DFT results

| crystal | space group | case | method | result |
|---|---|---|---|---|
| 15R-carborundum | - | +1.6% biaxial strain in the (11-20) plane | r2SCAN+D3(BJ) | strain energy E_s 9.364 meV per atom; average of the two in-plane principal stresses (tension taken as positive) 8.954 GPa |
| orthorhombic Al₄NAs₃ | Amm2 | +3% biaxial strain in the (010) plane, other dimensions held | PET-OMAD-S (machine-learned potential) | strain energy E_s 18.24 meV per atom; average of the two in-plane principal stresses (tension taken as positive) 4.764 GPa |
| monoclinic RbK₂InCl₄ | P2/m | +1.5% biaxial strain in the (001) plane | DFT-PBEsol | strain energy E_s 0.959 meV per atom; average of the two in-plane principal stresses (tension taken as positive) 0.320 GPa |
| Ga3P2As | P3m1 | -1.5% biaxial strain in the (0001) plane | PET-OMAD-S (machine-learned potential) | strain energy E_s 5.052 meV per atom; average of the two in-plane principal stresses (tension taken as positive) -2.644 GPa |
| triclinic Ba₃As₂P₄N₈O₆ | P-1 | +2.4% uniaxial strain along [001] | rev-vdW-DF2 | strain energy E_s 3.784 meV per atom; σ (uniaxial, tension positive) 3.501 GPa |
| tetragonal LiCuGa₂Se₄ | I-4 | +1.5% uniaxial strain along [110], other dimensions held | DFT-PBEsol | strain energy E_s 1.355 meV per atom; σ (uniaxial, tension positive) 1.297 GPa |
| beta-gallia | - | -2% uniaxial strain along [010] | DFT (r2SCAN) | strain energy E_s 3.893 meV per atom; σ (uniaxial, tension positive) -6.001 GPa |
| trigonal HfPt₃S₈ | P-3m1 | +3% biaxial strain in the (0001) plane | rVV10 | strain energy E_s 20.46 meV per atom; average of the two in-plane principal stresses (tension taken as positive) 5.348 GPa |
| ringwoodite (dimagnesium silicate) | - | -3.6% biaxial strain in the (001) plane, other dimensions held | DFT (r2SCAN) | strain energy E_s 38.68 meV per atom; average of the two in-plane principal stresses (tension taken as positive) -20.09 GPa |
| monoclinic Li₂AlGaI₈ | C2 | +1.5% uniaxial strain along [001] | DFT (r2SCAN) | strain energy E_s 0.153 meV per atom; σ (uniaxial, tension positive) 0.078 GPa |
| TaNi | P4/nmm | +1.5% biaxial strain in the (001) plane | PET-MAD-S 1.6 (machine-learned potential) | strain energy E_s 7.413 meV per atom; average of the two in-plane principal stresses (tension taken as positive) 5.433 GPa |
| ZrMo2O8 | C2/c | +2% uniaxial strain along [100] | DFT-PBEsol | strain energy E_s 1.389 meV per atom; σ (uniaxial, tension positive) 1.754 GPa |